Simulation summary

crystal  theory  remark  rate constant k_ex(25 °C) per path for exchange with a surface atom [s⁻¹]  rate constant k_ex(100 °C) per path for exchange with a surface atom [s⁻¹]  rate constant k_ex(250 °C) per path for exchange with a surface atom [s⁻¹]  rate constant k_ex(400 °C) per path for exchange with a surface atom [s⁻¹]
Ge adatom on Cu(110)  transition-state theory on PBEsol with r2SCAN+rVV10's prefactor  the same calculation in r2SCAN+rVV10 missed its lab check on barriers; the prefactor is assumed, and may be tenfold off  840000  1.7e+07  5.1e+08  3.3e+09
a single Si adatom on Al(110)  transition-state theory on r2SCAN+rVV10  this method missed its lab check on barriers; the prefactor is assumed, and may be tenfold off  0.00033  0.56  2800  310000